Simulation summary

LAK on r2SCAN geometries gives a Zn atom (bonded to 5 O; to 4 O without the defect; 3.97 Å from the defect) at an O vacancy holding one H (charge -1; as H on metal; the missing O was bonded to 1 In, 2 Ga and 1 Zn; nearest metals Zn at 1.6 Å, In at 2.0 Å, Ga at 2.3 Å, In at 3.2 Å and Ga at 3.4 Å) in low-density amorphous structure of InGaZnO₄ at 5.24 grams per cubic centimetre (remark: such values missed their lab check; a learned potential made the glass; it may ionize in a larger cell; metals trap two of the electrons, and in HSE06 such forms are almost never as stable as charge +1) a zinc-67 quadrupolar coupling C_Q of 15.5 MHz.